{"compound": "α-cristobalite SiO2(101) with 4.9 single silanols per nm²", "system": "band of the Hf-O stretch of OH bonded to Hf and Ti (mixed with the Hf-O stretch of O bonded to Hf and Ti; skeletal bend at Ti bonded to three Cl and two O; one mode per cell) at the reacting site after the step Hf-O-H* + TiCl4 → Hf-O-TiCl3* + HCl (earlier: HfCl4 binds at O-H and loses Cl as HCl, then H2O replaces the grafted group's Cl with OH, releasing HCl (three times)), 1.6 nm² cell", "method": "r2SCAN+rVV10", "remark": "the product may have lower forms", "mean length of the stretching bonds [Å]": 2.038, "Cartesian force constant between the bond's two atoms (along the bond) [eV/Å²]": 12.7, "share of the named motion in the band [%]": 32}